compound & case & theory & remark & formation energy per atom relative to the bulk metal [eV] & binding energy per atom relative to free atoms (positive = bound) [eV] & binding energy relative to separate adsorbed clusters of 4 and 2 atoms (positive if bound) [eV] & binding energy relative to separate adsorbed clusters of 3 and 3 atoms (positive if bound) [eV] \\
\hline
a 6-atom Al cluster on α-cristobalite SiO2(101) with 2.4 OSiMe3 and 2.4 OH per nm² & lowest form found, unreacted with the surface & PBEsol & the same calculation in r2SCAN+rVV10 missed its lab check; may include a change of the surface itself; an atom lies within the surface; rests on an intact structure that is metastable against reacting with the surface & 1.57 & 2.24 & 3.53 & 3.76 \\